pre-reactive complex in the gas-phase reaction of GaF3 with CH3C(O)OH forming Ga(CH3C(O)O)F2 and HF, singlet state
functional: ωB97X-D3(BJ)
H-F distance (bond that the reaction forms): 1.51 Å
H-F Mayer bond order (bond that the reaction forms): 0.16

N diffusion into the Cu(110) surface, 1.8 × 10¹⁴ N atoms/cm², migration from the most favorable site no deeper than 2.15 Å to the most favorable one 2.15–4.3 Å deep
functional: r²SCAN+rVV10 + harmonic transition-state theory on rescaled rev-vdW-DF2 geometries and vibrations
remark: the same calculation in rev-vdW-DF2 missed its lab check; a host atom moved far off its site; a whole plane shifted sideways, so it may depend on the slab's size
log10 of the rate constant in s⁻¹ (200 °C): 0.2
log10 of the rate constant in s⁻¹ (300 °C): 2.4
log10 of the rate constant in s⁻¹ (400 °C): 4.0

3C-GaP, N_P–Zn_Ga complex, charge -1, C3v symmetry, local vibrational mode: the highest of 2, 2-fold degenerate
functional: RPBE at r²SCAN's lattice
harmonic wavenumber (64-site cell, one k-point): 514 cm-1

F at a subsurface interstitial site of the Si/Ti-terminated TiSi(210) surface, axes b < c < a, 1.0 F atoms/nm², most stable site up to 2.15 Å deep
functional: rev-vdW-DF2
remark: a host atom moved far off its site
vibrational frequency of F in the fixed host (lowest of three modes): 224 cm⁻¹
vibrational frequency of F in the fixed host (middle of three modes): 309 cm⁻¹
vibrational frequency of F in the fixed host (highest of three modes): 407 cm⁻¹

the reaction CH3C(O)CHCHCHCH* + O* → CH2C(O)CHCHCHCH* + OH* on Pt(111)
functional: RPBE//rev-vdW-DF2
remark: the barrier may be too low, as DFT didn't follow the whole path
activation barrier from the separately adsorbed reactants: 1.39 eV

solid Yb(C11H21Si2)3 (C11H21Si2 has SMILES C[Si](C)(C)c1cc[c-]([Si](C)(C)C)c1), crystalline molecular solid, P21/c symmetry, primitive-cell Z = 4
functional: rev-vdW-DF2
mean Yb-C bond length: 2.662 Å
shortest intermolecular C-H contact: 2.71 Å
shortest intermolecular H-H contact: 2.25 Å
shortest intermolecular C-C contact: 3.48 Å

HfHCpCl2 adsorbed on Hf/N-terminated HfN(100)
functional: rev-vdW-DF2
net Bader charge on the adsorbate: -0.84 e
work function change on adsorption (one adsorbate per 1.03 nm²): 0.38 eV
highest harmonic wavenumber of the adsorbate: 3151 cm-1

monoclinic (P21/c) Hf0.5Zr0.5O2 with Sc on 6.25% of cation sites and H on 3.12% of anion sites, fully relaxed Hf15Zr15Sc2O62H2 supercell, one special quasi-random structure
functional: r²SCAN+rVV10
mean Bader charge of Sc: 2.11 e
mean Bader charge of Hf: 2.71 e
mean Bader charge of Zr: 2.68 e
mean Bader charge of O: -1.35 e
mean Bader charge of H: -0.63 e

Si(110), with one H on each top Si atom, etch step (*Si)(*SiH)2Si• + HF(g) → (*Si)(*SiH)2SiF + H(g) (the dangling bond taking F from HF), 1.25 nm² cell
functional: r²SCAN+rVV10
remark: its k-points omit Γ, so the gap may be too wide
highest occupied level of the slab (before the step, relative to vacuum): -5.07 eV
lowest unoccupied level of the slab (before the step, relative to vacuum): -3.86 eV
highest occupied level of the slab (after the step, with any gaseous product gone, relative to vacuum): -5.45 eV
lowest unoccupied level of the slab (after the step, with any gaseous product gone, relative to vacuum): -3.37 eV

a-In–Ga–Zn–O with cation ratio In:Ga:Zn = 3:1:1, O atom (bonded to 2 In and 1 Ga at 1.86 to 2.18 Å) (the higher in coupling of 2 such), sample 5, generated by quenching, no defect introduced
functional: r²SCAN
remark: such values missed their lab check; a learned potential made the glass
quadrupole coupling C_Q of ¹⁷O: 4.96 MHz
field-gradient asymmetry η: 0.33

amorphous Ga-Zn oxide (Ga:Zn = 1:5), O atom (neighbours Zn at 1.88 Å (which has 3 O), Zn at 1.96 Å (4 O), Zn at 2.00 Å (4 O), Zn at 2.08 Å (4 O)), defect-free, quenched sample 4
functional: LAK ΔSCF on r²SCAN geometries
remark: not checked against measurements; a learned potential made the glass
core-level O 1s binding-energy shift (relative to its element's mean in the defect-free film): 0.28 eV

initially adsorbate-free Al(110) slab with Br added at an areal density of 17.8 nm⁻², recoil ejection of Br from the surface, kick along the outward normal to the Br atom, which has 1 Br-Al bond to the surface and is outermost, 0.90 nm² cell at 0 K, one trajectory after a recoil of 5.424 eV, the departing fragment being the kicked atoms with any ligands that hung on them, less any that have broken away
functional: r²SCAN molecular dynamics
force pulling the departing fragment back (at 168.86 fs): 1.78 eV/Å
force pulling the departing fragment back (at 200.03 fs): 1.67 eV/Å
force pulling the departing fragment back (at 261.52 fs): -1.56 eV/Å
force pulling the departing fragment back (at 292.68 fs): 1.51 eV/Å

fluorinated monoclinic HfO2(-111), with 18.3 F per nm², C atom (bonded to 2 H and 2 C; one of 2 alike) of intact adsorbed BuSH, coverage 0.76 per nm²
functional: r²SCAN ΔSCF on r²SCAN+rVV10 geometries
remark: its lab check passed, but had no case like this; the surface is metastable, as it has a lower form; a bond of the surface opens
core-level C 1s binding energy (from the vacuum level of the adsorbate-free surface, calibrated to one measured line): 290.65 eV

FeCl2 surface with (10-14) orientation, reaction Fe* + Cl* + Hhfac(g) → Fe(hfac)* + HCl(g) at a top Fe atom (originally bonded to 5 Cl), periodic surface cell, 1.50 nm² in area
functional: rev-vdW-DF2//r²SCAN+rVV10
remark: not checked against measurements; its electronic state is in doubt
reaction energy of the ligand's uptake: 0.39 eV

bare GaN(10-10), O atom (bonded to H and C; donating an H bond to N) of intact adsorbed acetylacetone (enol), coverage 1.01 per nm²
functional: r²SCAN on r²SCAN+rVV10 geometries
remark: at best metastable, as a reacted form is lower
Bader charge of O (ground state): -1.24 e
Bader charge of O (with the core hole, counting its charge): -0.74 e
adsorbate's gain of Bader electrons with the core hole (which overstates the charge transfer): 0.32

transition state 1 in the aqueous-phase Si–O scission of the SiO2 model cluster Si(OH)2F-OSiH3 by HF, 1 further explicit water, etchant at 1 mol/L, associative path; at this point: Si-F forms and 2 H transfers
functional: B3LYP-D4/C-PCM
Si-O distance (bond to the leaving group): 1.632 Å
magnitude of the imaginary frequency: 209 cm-1
Si-F distance (forming bond): 2.104 Å
angle between the forming bond and the bond to the leaving group: 84 degrees

gas-phase dissociative electron attachment e⁻ + Fe(dmbd) → Fe⁻ + dmbd, dmbd: 2,3-dimethylbutadiene
functional: CCSD(T)//ωB97X-D3(BJ)
remark: not checked against measurements
thermochemical threshold energy at 0 K: 0.98 eV

uncoated W2N(001) in the tetragonal β-Mo2N structure type, ordered monolayer of the amine C18H39N (R-NH2 → RNH2*, R = octadecyl), packing density 3.64 molecules/nm², 2 per supercell
functional: rev-vdW-DF2
remark: this kind of calculation missed its lab check; such changes were mostly too negative
change in work function on coating: -2.17 eV

V-substituted InGaZnO4 (R3m, 11.1% of the Ga sublattice, 1.4×10²¹ cm⁻³), Ga and Zn on separate crystal planes, periodically arranged neutral dopants, cell fixed to the undoped r2SCAN one, site point group m, spin-orbit interaction omitted
functional: LAK on r²SCAN geometries
remark: not checked against measurements; another form is close in energy, and other methods may prefer it
magnetic moment per dopant: 1.99 μB
magnetic moment on V: 1.81 μB
magnetic moment on V's neighbors: 0.03 μB

cyclo[CCHCHCHCH] adsorbed on Ru/Si-terminated CsCl-type RuSi(110) precovered with 14.4 Si per nm², slab area 0.97 × 10⁻¹⁴ cm² per cell
functional: RPBE//rev-vdW-DF2
remark: the same calculation in rev-vdW-DF2 missed its lab check on clean surfaces
formation energy (against CH4(g) and H2(g)): 7.17 eV
change in adsorption energy from the clean surface (positive if weaker): -0.16 eV

amorphous HfO2 on amorphous InGaZn4O7, O atom (bonded to 1 In at 2.00 Å, 1 Hf at 2.00 Å and 1 Zn at 2.04 Å; bonded to the added In; 1.2 Å into the amorphous HfO2 from the interface) at In on Hf's site (charge -1; 0.6 Å into the amorphous HfO2 from the interface) in a stack
functional: PBEsol ΔSCF on HSE06 geometries
remark: atoms' shifts narrowly missed their lab check; one small model of the interface
core-level O 1s binding-energy shift (relative to the same atom without the defect): -0.34 eV
initial-state part of the O 1s shift (relative to the same atom without the defect): -0.26 eV
final-state (screening) part of the O 1s shift (relative to the same atom without the defect): -0.08 eV

Hf at the coincidence boundary between Mo (001) and TiN (001), 1 solute per 0.79 nm², 8:9 surface unit cell match, twist angle 45°, TiN strain -0.7% and -0.7%
functional: r²SCAN
remark: this method missed its lab check; an idealized interface, with no sites tried inside the TiN
Rice-Wang change in the work of separation per solute atom (negative if embrittling) (solute on the Mo fracture surface): 0.35 eV
change in the work of separation per area (solute on the Mo fracture surface): 0.07 J/m²

a shorted capacitor of tetragonal (P4mm) PbZr0.5Ti0.5O3 (001) between Ir-ended IrAl(001) electrodes, 17 cation planes thick, ending in (Zr,Ti)O2, ordered alloy, CsCl-type IrAl strained to fit the film, abrupt single-domain model, planes counted from the interface that the polarization points away from
functional: r²SCAN+rVV10
remark: not checked against measurements; the electrode is strained by up to 5.7%
mean cation Bader charge in cation plane 1: 2.38 e
mean cation Bader charge in cation plane 2: 1.41 e
mean cation Bader charge in cation plane 3: 2.46 e
mean cation Bader charge in cation plane 4: 1.40 e
mean cation Bader charge in cation plane 5: 2.46 e
mean cation Bader charge in cation plane 6: 1.40 e

interstitial Li in amorphous Ru50Ti50, atom relaxed after insertion at the largest voids, unweighted mean over sites
functional: r²SCAN
remark: a learned potential made the glass
Bader charge of Li (at rest): 0.81 e
Bader volume of Li (at rest): 3.0 Å³
magnetic moment of Li (at rest): 0 μB
distance from Li to its nearest atom (at rest): 2.41 Å